Relaxed structures from a DFT study of H2O2 adsorbed on bare β-Si3N4(0001)

They can include metastable forms and reference structures, such as a clean host or a free molecule. Learned potentials proposed many of the starting structures, and made any amorphous part.

A slab (H20N60O2Si45), relaxed in r2SCAN+rVV10 with the first 60 atoms held:
127
Lattice="13.1581 0 0 -6.5791 11.3953 0 0 0 24" pbc="T T F"
H 10.907 0.976 5
H 6.859 1.361 5
H 1.971 1.461 5
H 4.328 4.775 5
H 0.28 5.159 5
H 8.55 5.26 5
H -2.251 8.573 5
H 6.859 8.957 5
H 1.971 9.058 5
H 4.546 1.866 5.36
H -0.657 2.727 5.36
H 9.268 3.005 5.359
H -2.033 5.664 5.36
H 5.922 6.525 5.36
H 2.689 6.803 5.359
H 4.546 9.463 5.36
H -0.657 10.323 5.36
H -3.89 10.602 5.359
N 8.772 0 6.197
Si 10.487 0.212 6.197
Si 7.731 1.379 6.197
Si 1.52 2.207 6.197
N -0.203 2.392 6.197
N 4.609 2.426 6.197
N 8.752 2.779 6.197
N 2.193 3.798 6.197
Si 3.908 4.011 6.197
Si 1.152 5.177 6.197
Si 8.099 6.006 6.197
N -1.97 6.225 6.197
N 6.376 6.191 6.197
N 2.173 6.577 6.197
N -4.386 7.597 6.197
Si -2.672 7.809 6.197
Si 7.731 8.975 6.197
Si 1.52 9.804 6.197
N -0.203 9.989 6.197
N 4.609 10.023 6.197
N -4.406 10.375 6.197
N 4.386 0 7.649
N 10.985 1.02 7.649
N 1.97 1.372 7.649
N 6.782 1.406 7.649
Si 5.059 1.591 7.649
Si -1.152 2.42 7.649
Si 9.251 3.586 7.649
N -2.193 3.799 7.649
N 4.406 4.818 7.649
N 0.203 5.205 7.649
N 8.549 5.171 7.649
Si -1.52 5.389 7.649
Si 5.427 6.218 7.649
Si 2.672 7.384 7.649
N 4.386 7.597 7.649
N -2.173 8.617 7.649
N 1.97 8.969 7.649
N 6.782 9.003 7.649
Si 5.059 9.188 7.649
Si -1.152 10.017 7.649
Si -3.908 11.183 7.649
N 8.77 0.002 9.112
Si 10.499 0.186 9.071
Si 7.745 1.405 9.073
Si 1.487 2.208 9.074
N -0.238 2.357 9.114
N 4.653 2.417 9.112
N 8.733 2.826 9.115
N 2.185 3.797 9.117
Si 3.914 3.984 9.071
Si 1.162 5.208 9.103
Si 8.062 6.006 9.072
N -1.934 6.217 9.112
N 6.345 6.154 9.114
N 2.157 6.621 9.112
N 8.769 7.597 9.121
Si -2.663 7.784 9.065
Si 7.746 9.007 9.073
Si 1.492 9.804 9.071
N -0.234 9.949 9.116
N 4.656 10.019 9.111
N -4.416 10.418 9.115
N 10.888 1.032 10.546
N 6.817 1.321 10.548
N 2.021 1.438 10.546
N 4.312 4.831 10.538
N -2.259 8.62 10.542
N 6.813 8.931 10.544
N 2.038 9.044 10.537
Si 5.081 1.584 10.638
Si -1.173 2.399 10.637
Si 9.243 3.612 10.637
N 10.961 3.798 10.599
N 0.232 5.147 10.581
N 8.597 5.244 10.551
Si -1.49 5.367 10.603
Si 5.39 6.202 10.631
Si 2.674 7.399 10.637
N 4.39 7.601 10.576
Si 5.077 9.175 10.631
Si -1.169 10.001 10.638
Si -3.904 11.214 10.637
N -2.187 11.392 10.597
Si 7.957 1.466 11.794
Si 1.335 2.373 11.79
Si 3.844 3.774 11.78
Si 7.882 6.153 11.79
Si -2.756 7.587 11.775
Si -5.221 9.075 11.797
Si 1.339 9.945 11.785
Si 3.872 11.366 11.793
N -0.247 2.351 12.031
N 4.648 2.41 12.031
N 8.756 2.83 12.044
Si 1.278 5.296 11.951
N -1.977 6.199 12.018
N 6.307 6.175 12.044
N 2.161 6.65 12.025
N -0.243 9.934 12.043
N 4.651 9.992 12.039
N -4.378 10.41 12.041
N 2.187 3.804 12.244
N 8.745 7.596 12.264
N 2.191 11.392 12.258
H -1.489 5.326 13.242
O 0.381 5.536 13.504
H 0.298 6.498 13.642
O -0.854 4.91 13.943

A slab (H20N60O2Si45), relaxed in r2SCAN+rVV10 with the first 60 atoms held:
127
Lattice="13.1581 0 0 -6.5791 11.3953 0 0 0 24" pbc="T T F"
H 10.907 0.976 5
H 6.859 1.361 5
H 1.971 1.461 5
H 4.328 4.775 5
H 0.28 5.159 5
H 8.55 5.26 5
H -2.251 8.573 5
H 6.859 8.957 5
H 1.971 9.058 5
H 4.546 1.866 5.36
H -0.657 2.727 5.36
H 9.268 3.005 5.359
H -2.033 5.664 5.36
H 5.922 6.525 5.36
H 2.689 6.803 5.359
H 4.546 9.463 5.36
H -0.657 10.323 5.36
H -3.89 10.602 5.359
N 8.772 0 6.197
Si 10.487 0.212 6.197
Si 7.731 1.379 6.197
Si 1.52 2.207 6.197
N -0.203 2.392 6.197
N 4.609 2.426 6.197
N 8.752 2.779 6.197
N 2.193 3.798 6.197
Si 3.908 4.011 6.197
Si 1.152 5.177 6.197
Si 8.099 6.006 6.197
N -1.97 6.225 6.197
N 6.376 6.191 6.197
N 2.173 6.577 6.197
N -4.386 7.597 6.197
Si -2.672 7.809 6.197
Si 7.731 8.975 6.197
Si 1.52 9.804 6.197
N -0.203 9.989 6.197
N 4.609 10.023 6.197
N -4.406 10.375 6.197
N 4.386 0 7.649
N 10.985 1.02 7.649
N 1.97 1.372 7.649
N 6.782 1.406 7.649
Si 5.059 1.591 7.649
Si -1.152 2.42 7.649
Si 9.251 3.586 7.649
N -2.193 3.799 7.649
N 4.406 4.818 7.649
N 0.203 5.205 7.649
N 8.549 5.171 7.649
Si -1.52 5.389 7.649
Si 5.427 6.218 7.649
Si 2.672 7.384 7.649
N 4.386 7.597 7.649
N -2.173 8.617 7.649
N 1.97 8.969 7.649
N 6.782 9.003 7.649
Si 5.059 9.188 7.649
Si -1.152 10.017 7.649
Si -3.908 11.183 7.649
N 8.768 0.002 9.121
Si 10.502 0.189 9.074
Si 7.745 1.408 9.073
Si 1.487 2.193 9.103
N -0.234 2.356 9.116
N 4.655 2.416 9.117
N 8.735 2.822 9.113
N 2.196 3.791 9.12
Si 3.917 3.981 9.065
Si 1.168 5.195 9.07
Si 8.069 6.006 9.073
N -1.93 6.213 9.111
N 6.347 6.158 9.113
N 2.16 6.616 9.111
N -4.384 7.596 9.121
Si -2.653 7.78 9.073
Si 7.747 9 9.071
Si 1.488 9.805 9.072
N -0.235 9.954 9.115
N 4.653 10.015 9.114
N -4.418 10.413 9.107
N 10.895 1.037 10.543
N 4.339 4.821 10.534
N 0.23 5.126 10.534
N 8.596 5.232 10.542
N -2.246 8.613 10.549
N 6.812 8.911 10.54
N 2.023 9.04 10.544
N 6.813 1.343 10.555
N 2.01 1.423 10.577
Si 5.078 1.567 10.62
Si -1.162 2.413 10.648
Si 9.255 3.611 10.633
N 10.963 3.798 10.584
Si -1.497 5.372 10.632
Si 5.408 6.208 10.633
Si 2.666 7.409 10.634
N 4.383 7.594 10.591
Si 5.081 9.173 10.635
Si -1.172 9.993 10.64
Si -3.911 11.198 10.626
N -2.19 11.39 10.596
Si 7.971 1.467 11.791
Si 3.825 3.806 11.774
Si 1.369 5.26 11.777
Si 7.905 6.132 11.798
Si -2.708 7.556 11.795
Si -5.199 9.023 11.782
Si 1.338 9.958 11.793
Si 3.886 11.374 11.79
Si 1.353 2.251 11.937
N -0.256 2.344 12.044
N 4.586 2.397 12.03
N 8.762 2.833 12.043
N -1.928 6.182 12.043
N 6.325 6.163 12.042
N 2.171 6.622 12.032
N -0.242 9.985 12.042
N 4.654 9.993 12.041
N -4.343 10.348 12.009
N 2.173 3.809 12.234
N 8.783 0.001 12.258
N 8.772 7.563 12.263
H 3.784 1.73 13.177
O 1.852 1.342 13.411
O 3.188 1.474 14.014
H 1.256 1.554 14.148

A slab (H20N60O2Si45), relaxed in r2SCAN+rVV10 with the first 60 atoms held:
127
Lattice="13.1581 0 0 -6.5791 11.3953 0 0 0 24" pbc="T T F"
H 10.907 0.976 5
H 6.859 1.361 5
H 1.971 1.461 5
H 4.328 4.775 5
H 0.28 5.159 5
H 8.55 5.26 5
H -2.251 8.573 5
H 6.859 8.957 5
H 1.971 9.058 5
H 4.546 1.866 5.36
H -0.657 2.727 5.36
H 9.268 3.005 5.359
H -2.033 5.664 5.36
H 5.922 6.525 5.36
H 2.689 6.803 5.359
H 4.546 9.463 5.36
H -0.657 10.323 5.36
H -3.89 10.602 5.359
N 8.772 0 6.197
Si 10.487 0.212 6.197
Si 7.731 1.379 6.197
Si 1.52 2.207 6.197
N -0.203 2.392 6.197
N 4.609 2.426 6.197
N 8.752 2.779 6.197
N 2.193 3.798 6.197
Si 3.908 4.011 6.197
Si 1.152 5.177 6.197
Si 8.099 6.006 6.197
N -1.97 6.225 6.197
N 6.376 6.191 6.197
N 2.173 6.577 6.197
N -4.386 7.597 6.197
Si -2.672 7.809 6.197
Si 7.731 8.975 6.197
Si 1.52 9.804 6.197
N -0.203 9.989 6.197
N 4.609 10.023 6.197
N -4.406 10.375 6.197
N 4.386 0 7.649
N 10.985 1.02 7.649
N 1.97 1.372 7.649
N 6.782 1.406 7.649
Si 5.059 1.591 7.649
Si -1.152 2.42 7.649
Si 9.251 3.586 7.649
N -2.193 3.799 7.649
N 4.406 4.818 7.649
N 0.203 5.205 7.649
N 8.549 5.171 7.649
Si -1.52 5.389 7.649
Si 5.427 6.218 7.649
Si 2.672 7.384 7.649
N 4.386 7.597 7.649
N -2.173 8.617 7.649
N 1.97 8.969 7.649
N 6.782 9.003 7.649
Si 5.059 9.188 7.649
Si -1.152 10.017 7.649
Si -3.908 11.183 7.649
N 8.773 0.005 9.117
Si 10.497 0.178 9.066
Si 7.745 1.407 9.074
Si 1.495 2.22 9.06
N -0.235 2.355 9.118
N 4.641 2.417 9.108
N 8.742 2.824 9.119
N 2.181 3.799 9.123
Si 3.911 3.991 9.072
Si 1.151 5.223 9.129
Si 8.064 6.003 9.074
N -1.937 6.21 9.114
N 6.349 6.163 9.109
N 2.161 6.621 9.11
N 8.771 7.593 9.122
Si -2.66 7.779 9.066
Si 7.745 8.999 9.072
Si 1.49 9.802 9.076
N -0.235 9.96 9.113
N 4.655 10.019 9.11
N -4.423 10.417 9.112
N 6.81 1.327 10.543
N 1.966 1.417 10.539
N 4.334 4.84 10.525
N -2.274 8.644 10.53
N 6.808 8.932 10.538
N 2.034 9.041 10.535
N 4.375 0.009 10.591
N 10.912 1.017 10.553
Si 5.076 1.589 10.632
Si -1.21 2.407 10.571
Si 9.232 3.611 10.649
N 10.962 3.797 10.633
N 0.237 5.157 10.6
N 8.582 5.234 10.557
Si -1.477 5.388 10.633
Si 5.397 6.216 10.626
Si 2.664 7.387 10.649
N 4.385 7.602 10.572
Si 5.074 9.169 10.628
Si -1.178 10.014 10.631
Si -3.913 11.198 10.633
Si 7.946 1.438 11.795
Si 1.462 2.422 11.775
Si 3.878 3.811 11.785
Si 7.887 6.164 11.797
Si -2.767 7.609 11.768
Si -5.239 9.083 11.802
Si 1.322 9.899 11.805
Si 3.848 11.339 11.787
N -0.189 2.376 12.005
N 4.631 2.413 12.022
N 8.77 2.789 12.041
N -2.033 6.207 12.007
N 6.309 6.182 12.041
N 2.145 6.678 12.04
N -0.26 9.966 12.035
N 4.666 9.992 12.04
N -4.409 10.429 12.043
Si 1.199 5.362 12.09
N 2.228 3.84 12.227
N 8.732 7.617 12.262
N 2.178 11.364 12.255
H -0.513 3.04 12.713
O 0.281 4.943 13.414
H -1.128 6.17 13.495
O -0.336 6.077 14.079

A slab (H20N60O2Si45), relaxed in r2SCAN+rVV10 with the first 60 atoms held:
127
Lattice="13.1581 0 0 -6.5791 11.3953 0 0 0 24" pbc="T T F"
H 10.907 0.976 5
H 6.859 1.361 5
H 1.971 1.461 5
H 4.328 4.775 5
H 0.28 5.159 5
H 8.55 5.26 5
H -2.251 8.573 5
H 6.859 8.957 5
H 1.971 9.058 5
H 4.546 1.866 5.36
H -0.657 2.727 5.36
H 9.268 3.005 5.359
H -2.033 5.664 5.36
H 5.922 6.525 5.36
H 2.689 6.803 5.359
H 4.546 9.463 5.36
H -0.657 10.323 5.36
H -3.89 10.602 5.359
N 8.772 0 6.197
Si 10.487 0.212 6.197
Si 7.731 1.379 6.197
Si 1.52 2.207 6.197
N -0.203 2.392 6.197
N 4.609 2.426 6.197
N 8.752 2.779 6.197
N 2.193 3.798 6.197
Si 3.908 4.011 6.197
Si 1.152 5.177 6.197
Si 8.099 6.006 6.197
N -1.97 6.225 6.197
N 6.376 6.191 6.197
N 2.173 6.577 6.197
N -4.386 7.597 6.197
Si -2.672 7.809 6.197
Si 7.731 8.975 6.197
Si 1.52 9.804 6.197
N -0.203 9.989 6.197
N 4.609 10.023 6.197
N -4.406 10.375 6.197
N 4.386 0 7.649
N 10.985 1.02 7.649
N 1.97 1.372 7.649
N 6.782 1.406 7.649
Si 5.059 1.591 7.649
Si -1.152 2.42 7.649
Si 9.251 3.586 7.649
N -2.193 3.799 7.649
N 4.406 4.818 7.649
N 0.203 5.205 7.649
N 8.549 5.171 7.649
Si -1.52 5.389 7.649
Si 5.427 6.218 7.649
Si 2.672 7.384 7.649
N 4.386 7.597 7.649
N -2.173 8.617 7.649
N 1.97 8.969 7.649
N 6.782 9.003 7.649
Si 5.059 9.188 7.649
Si -1.152 10.017 7.649
Si -3.908 11.183 7.649
N 8.776 0.002 9.12
Si 10.509 0.183 9.072
Si 7.752 1.41 9.069
Si 1.481 2.18 9.121
N -0.236 2.367 9.098
N 4.655 2.415 9.107
N 8.742 2.824 9.113
N 2.194 3.782 9.114
Si 3.918 3.976 9.071
Si 1.171 5.189 9.069
Si 8.06 6.009 9.074
N -1.929 6.221 9.105
N 6.338 6.152 9.113
N 2.157 6.613 9.106
N 8.761 7.595 9.117
Si -2.67 7.785 9.068
Si 7.734 9.012 9.119
Si 1.489 9.804 9.071
N -0.23 9.954 9.109
N 4.642 10.008 9.111
N -4.403 10.402 9.095
N 10.913 1.043 10.54
N 6.823 1.338 10.542
N 0.234 5.114 10.538
N -2.258 8.629 10.541
N 2.015 9.034 10.547
N 4.403 0.001 10.58
N 1.979 1.396 10.585
Si 5.087 1.583 10.622
Si -1.149 2.435 10.617
Si 9.247 3.625 10.634
N -2.196 3.815 10.59
N 4.31 4.811 10.553
N 8.585 5.24 10.552
Si -1.492 5.396 10.627
Si 5.395 6.188 10.634
Si 2.658 7.398 10.633
N 4.377 7.586 10.601
N 6.815 8.972 10.588
Si 5.087 9.165 10.623
Si -1.17 9.996 10.629
Si -3.898 11.182 10.608
Si 10.438 0.012 11.795
Si 7.945 1.48 11.802
Si 3.827 3.754 11.807
Si 1.389 5.205 11.785
Si 7.912 6.181 11.809
Si -2.76 7.578 11.784
Si 1.341 9.964 11.795
N -0.226 2.374 11.983
N 4.693 2.416 12.014
N 8.77 2.83 12.034
N 6.324 6.115 12.02
N -1.913 6.231 12.011
N 2.139 6.609 12.011
N -0.243 9.981 12.028
N 4.567 9.988 12.01
N -4.345 10.343 11.972
Si 1.412 2.137 12.112
Si 7.75 9.072 12.099
N 8.762 0.019 12.263
N 2.183 3.778 12.257
N 8.767 7.585 12.255
H 2.127 0.342 13.156
H 5.877 9.382 13.231
O 1.953 1.29 13.365
O 6.779 9.042 13.382

A slab (H20N60O2Si45), relaxed in r2SCAN+rVV10 with the first 60 atoms held:
127
Lattice="13.1581 0 0 -6.5791 11.3953 0 0 0 24" pbc="T T F"
H 10.907 0.976 5
H 6.859 1.361 5
H 1.971 1.461 5
H 4.328 4.775 5
H 0.28 5.159 5
H 8.55 5.26 5
H -2.251 8.573 5
H 6.859 8.957 5
H 1.971 9.058 5
H 4.546 1.866 5.36
H -0.657 2.727 5.36
H 9.268 3.005 5.359
H -2.033 5.664 5.36
H 5.922 6.525 5.36
H 2.689 6.803 5.359
H 4.546 9.463 5.36
H -0.657 10.323 5.36
H -3.89 10.602 5.359
N 8.772 0 6.197
Si 10.487 0.212 6.197
Si 7.731 1.379 6.197
Si 1.52 2.207 6.197
N -0.203 2.392 6.197
N 4.609 2.426 6.197
N 8.752 2.779 6.197
N 2.193 3.798 6.197
Si 3.908 4.011 6.197
Si 1.152 5.177 6.197
Si 8.099 6.006 6.197
N -1.97 6.225 6.197
N 6.376 6.191 6.197
N 2.173 6.577 6.197
N -4.386 7.597 6.197
Si -2.672 7.809 6.197
Si 7.731 8.975 6.197
Si 1.52 9.804 6.197
N -0.203 9.989 6.197
N 4.609 10.023 6.197
N -4.406 10.375 6.197
N 4.386 0 7.649
N 10.985 1.02 7.649
N 1.97 1.372 7.649
N 6.782 1.406 7.649
Si 5.059 1.591 7.649
Si -1.152 2.42 7.649
Si 9.251 3.586 7.649
N -2.193 3.799 7.649
N 4.406 4.818 7.649
N 0.203 5.205 7.649
N 8.549 5.171 7.649
Si -1.52 5.389 7.649
Si 5.427 6.218 7.649
Si 2.672 7.384 7.649
N 4.386 7.597 7.649
N -2.173 8.617 7.649
N 1.97 8.969 7.649
N 6.782 9.003 7.649
Si 5.059 9.188 7.649
Si -1.152 10.017 7.649
Si -3.908 11.183 7.649
N 8.776 0.005 9.124
Si 10.505 0.181 9.068
Si 7.75 1.411 9.073
Si 1.488 2.186 9.115
N -0.233 2.365 9.096
N 4.649 2.412 9.112
N 8.747 2.823 9.117
N 2.197 3.778 9.12
Si 3.921 3.981 9.075
Si 1.173 5.184 9.07
Si 8.063 6.006 9.076
N -1.924 6.224 9.111
N 6.342 6.155 9.113
N 2.153 6.613 9.109
N 8.759 7.594 9.119
Si -2.675 7.788 9.07
Si 7.731 9.003 9.114
Si 1.491 9.805 9.073
N -0.231 9.953 9.112
N 4.646 10.013 9.11
N -4.405 10.399 9.091
N 10.924 1.035 10.542
N 6.817 1.336 10.544
N 4.309 4.827 10.548
N 0.238 5.088 10.541
N 8.602 5.239 10.548
N -2.282 8.642 10.548
N 2.02 9.039 10.543
N 1.949 1.377 10.59
Si 5.086 1.592 10.635
Si -1.175 2.433 10.572
Si 9.245 3.622 10.641
N -2.186 3.813 10.607
Si -1.481 5.401 10.633
Si 5.401 6.195 10.636
Si 2.666 7.406 10.633
N 4.383 7.593 10.589
N 6.818 8.991 10.59
Si 5.082 9.169 10.623
Si -1.167 9.991 10.633
Si -3.886 11.19 10.567
N -2.18 11.394 10.591
Si 10.425 0 11.793
Si 7.941 1.479 11.801
Si 3.84 3.773 11.801
Si 1.397 5.242 11.776
Si 7.919 6.166 11.805
Si -2.735 7.558 11.78
Si 1.332 9.953 11.794
N -0.22 2.322 11.971
N 4.658 2.413 12.023
N 8.778 2.82 12.04
N -1.891 6.221 12.029
N 6.335 6.151 12.023
N 2.153 6.63 12.024
N -0.249 9.97 12.037
N 4.574 9.989 12.019
N -4.358 10.345 11.969
Si 1.478 2.154 12.103
Si 7.735 9.016 12.089
N 2.176 3.794 12.246
N 8.754 0.012 12.259
N -4.373 7.581 12.252
H 2.144 0.372 13.219
H 5.879 9.389 13.217
O 1.937 1.314 13.387
O 6.796 9.091 13.388
